DFT (r2SCAN) run on Hf2Zr3N4 (space group #164), 3 GPa finished: lattice constant a = 3.207 Å, lattice constant c = 13.16 Å, density = 9.732 g/cm³, mean distance to the nearest neighbour = 2.258 Å, shortest distance from Hf to its first shell of neighbours = 2.221 Å, longest distance from Hf to its first shell of neighbours = 2.243 Å
DFT (r2SCAN) run on MnRh2Ga (space group #225) finished: lattice constant a = 6.027 Å, density = 10.02 g/cm³, mean distance to the nearest neighbour = 2.610 Å
DFT (r2SCAN) run on Ti7Mo6 (space group #166), +0.75% (0001) biaxial strain finished: lattice constant a = 5.185 Å, lattice constant c = 28.20 Å, density = 6.910 g/cm³, mean distance to the nearest neighbour = 2.664 Å, shortest distance from Ti to its first shell of neighbours = 2.388 Å, longest distance from Ti to its first shell of neighbours = 3.233 Å
DFT (r2SCAN) run on La3Cu (space group #62), +0.75% (001) biaxial strain finished: lattice constant a = 7.202 Å, lattice constant b = 10.56 Å, lattice constant c = 6.677 Å, density = 6.281 g/cm³, mean distance to the nearest neighbour = 2.991 Å, shortest distance from Cu to its first shell of neighbours = 2.982 Å
DFT (r2SCAN) run on Nb7Mo (space group #123), +0.75% (110) biaxial strain finished: lattice constant a = 3.269 Å, lattice constant c = 13.27 Å, density = 8.738 g/cm³, mean distance to the nearest neighbour = 2.811 Å, shortest distance from Nb to its first shell of neighbours = 2.782 Å, longest distance from Nb to its first shell of neighbours = 3.375 Å
hybrid DFT (HSE06) run on Pb2YNbO6 (space group #12), +2.4% (001) biaxial strain finished: lattice constant a = 10.23 Å, lattice constant b = 5.984 Å, lattice constant c = 5.884 Å, density = 7.888 g/cm³, mean distance to the nearest neighbour = 2.141 Å, shortest distance from Y to its first shell of neighbours = 2.260 Å
DFT (r2SCAN) run on In7GaSb5As3 (space group #156) finished: lattice constant a = 4.476 Å, lattice constant c = 29.52 Å, density = 5.535 g/cm³, mean distance to the nearest neighbour = 2.714 Å, shortest distance from Ga to its first shell of neighbours = 2.668 Å, longest distance from Ga to its first shell of neighbours = 2.677 Å
DFT (r2SCAN) run on Sr2ZrPt3Sb4 (space group #115), -2.4% (001) biaxial strain finished: lattice constant a = 4.503 Å, lattice constant c = 11.78 Å, density = 9.306 g/cm³, mean distance to the nearest neighbour = 2.864 Å, shortest distance from Pt to its first shell of neighbours = 2.672 Å, longest distance from Pt to its first shell of neighbours = 2.829 Å
DFT (r2SCAN) run on Bi2WO6 (space group C2/m) finished: lattice constant a = 16.23 Å, lattice constant b = 3.818 Å, lattice constant c = 8.254 Å, density = 9.264 g/cm³, mean distance to the nearest neighbour = 2.055 Å, β of the conventional cell = 102.0 °; vs observed: Bi2WO6 (Pca21): density = 9.5 g/cm³
DFT (r2SCAN) run on TaNb9 (space group #123), +1% (001) biaxial strain finished: lattice constant a = 3.333 Å, lattice constant c = 16.30 Å, density = 9.326 g/cm³, mean distance to the nearest neighbour = 2.863 Å, shortest distance from Nb to its first shell of neighbours = 2.858 Å, longest distance from Nb to its first shell of neighbours = 2.872 Å
r2SCAN+rVV10 run on InB2N3 (space group #176), 2 GPa finished: lattice constant a = 4.870 Å, lattice constant c = 6.152 Å, density = 4.690 g/cm³, mean distance to the nearest neighbour = 1.557 Å, shortest distance from N to its first shell of neighbours = 1.462 Å, longest distance from N to its first shell of neighbours = 1.466 Å
hybrid DFT (HSE06) run on Na2SeS (space group P63mc) finished: lattice constant a = 4.576 Å, lattice constant c = 10.52 Å, density = 2.733 g/cm³, mean distance to the nearest neighbour = 2.608 Å, shortest distance from S to its first shell of neighbours = 2.284 Å, longest distance from S to its first shell of neighbours = 2.284 Å